DFT results

Q: What does HISS give for Ge on Si's site near the interface of HfO2/SiO2 on Si(001) (O-coordinated site (CN = 4) in a-HfO₂, d = 0.2 Å from interface 2, the first SiO₂/HfO₂ junction) (remark: one site in one model; shallow levels aren't counted)?
A: The stable charge state throughout the Si band gap is 0.00 e.

Task: estimate the HSE result for Ge on Si's site near the interface of SiO2 on Si(001) (model 3) (within a-SiO₂, 1.6 Å beyond interface 2, first shell of 4 O) (remark: one site in one model; shallow levels aren't counted).
Answer: stable charge state throughout the Si band gap 0.00 e

Q: What does r²SCAN give for a complex of one oxygen vacancy and 2 hydrogen atoms near the interface of Si₄O₅N₂ on Si(001) (within non-crystalline Si₄O₅N₂, 4.7 Å from interface no. 1) (remark: one site in one model; shallow levels aren't counted; its depth differs with its charge)?
A: The stable charge state throughout the Si band gap is 0.00 e.